## Cl at the Rh/TaN coincidence phase boundary, (111) plane of Rh against the Ta-terminated (0001) plane of WC-type TaN, interfacial solute density of one atom per 1.00 nm², 16:13 surface cells in coincidence at 13.9°, TaN side strained by 1.5% and 1.5%
r2SCAN results
remark: not checked against measurements; an idealized interface, with no sites tried inside the TaN
segregation energy at the most stable site, relative to a substitutional site in bulk Rh (negative = favorable segregation): -0.68 eV

## transfer of one fluorine atom from adsorbed Al(N(CH3)2)F2 to the Al/Rh-terminated RhAl(110) surface leaving adsorbed Al(N(CH3)2)F
optB88-vdW//rev-vdW-DF2 results
remark: the same calculation in rev-vdW-DF2 missed its lab check
activation energy (Ea) relative to the adsorbed reactant state: 0.79 eV
ETS relative to the gas-phase reactant: -1.72 eV

## surface reaction Al(CH3)2ClF* → Al(CH3)2Cl* + F* on the Al-terminated γ-TiAl(110) surface
RPBE//rev-vdW-DF2 results
activation energy (Ea) relative to the adsorbed reactant state: 1.28 eV

## 4H-SiC (P6_3mc), F dopant on a C site, 4H, hex. C site, net charge +3, excl. free-carrier scattering, orientation avg.
HSE06 (partly with r²SCAN force constants) + T-matrix and Boltzmann transport results
remark: the same calculation in r2SCAN missed its lab check on dopants that give free carriers; the defect's scattering is probably a little low; rough, as it's largely extrapolated to long waves; rough, as a distortion around the defect is nearly unstable
lattice thermal conductivity κL (300 K, 1e21 defects/cm³): 68.3 W m⁻¹ K⁻¹

## BiPd2O4 (P-1), r2SCAN structure, axes a < b < c
r²SCAN with spin–orbit coupling results
remark: it has a gap, or nearly one, in some functional, so may be no metal
average carrier speed at the Fermi level: 1.68 ×10⁵ m/s

## Ru in place of one Si atom 2.7 Å below the Si-terminated IrSi(011) surface, axes b < a < c
rev-vdW-DF2 results
remark: this method missed its lab check on pure metals; a whole plane shifted sideways, so it may depend on the slab's size
E_sub (Ru replacing Si, solid Ru and Si as references): 3.44 eV

## low-density non-crystalline InGaZnO4 (mass density 4.75 g/cm³), Zn atom (neighbours O at 1.85, 1.95 and 2.01 Å; nearest metal In at 2.99 Å; 2.25 Å from the defect) at an O vacancy holding one H (charge 0; as H on metal; the missing O was bonded to 1 In, 1 Ga and 1 Zn; nearest metals In at 1.7 Å, Zn at 2.2 Å, Zn at 3.2 Å, In at 3.4 Å and Ga at 3.4 Å)
LAK on r²SCAN geometries results
remark: not checked against measurements; a learned potential made the glass; the isotropic part lacks core polarization; this form is never the stable one in HSE06
⁶⁷Zn Fermi contact coupling constant: 5.3 MHz
principal ⁶⁷Zn hyperfine coupling constant of smallest magnitude: 3.2 MHz
intermediate-magnitude principal value of the ⁶⁷Zn hyperfine tensor: 4.5 MHz
⁶⁷Zn hyperfine tensor eigenvalue of greatest magnitude: 8.1 MHz

## TaF5 + SiH(CH3)3 → TaHF4 + SiF(CH3)3 (gas-phase ligand exchange)
transition-state theory with Eckart tunneling on ωB97M-V//ωB97X-D3(BJ) results
remark: not checked against measurements
decadic logarithm of the fraction of reactive collisions in the infinite-pressure limit at 100 °C: -11.2
decadic logarithm of the fraction of reactive collisions in the infinite-pressure limit at 200 °C: -10.0
decadic logarithm of the fraction of reactive collisions in the infinite-pressure limit at 300 °C: -9.1
decadic logarithm of the fraction of reactive collisions in the infinite-pressure limit at 400 °C: -8.5